Calculated properties

HISS run on delta-AuSn (P63/mmc), Y substituting for Sn, 6.25% Y finished: near-Fermi-level density of states (DOS, window half-width ≈ 0.4 eV) = 0.273 states/eV per atom
DFT-r2SCAN run on Ni8CuRhAl10 (I4/mmm) finished: near-Fermi-level density of states (DOS, window half-width ≈ 0.4 eV) = 0.411 states/eV per atom, energy of mixing ΔE_mix (reference states: Ni₄RhAl₅ and Ni₄CuAl₅, both in space group P4/mmm) = 2.229 meV atom⁻¹